Computed values

| Formula | Space group | Case | Method | Result |
|---|---|---|---|---|
| RbFeI3 | No. 194 | AFM ↑↑↓↓ | HSE12s | magnetic moment per atom 0.00 μB per atom |
| beta-Ge3N4 | P63/m | +1% biaxial strain in the (11-20) plane | GGA-PBEsol | volume 12.5 Å³/atom |
| SrCa3Ge6 | No. 6 | - | PET-OMat-S (machine-learned potential) | heat of formation -0.33 eV atom⁻¹ |
| CaPtSi3 | Cmmm | - | GGA-PBEsol | near-Fermi-level density of states (DOS, window half-width ≈ 0.2 eV) 0.327 states/eV per atom |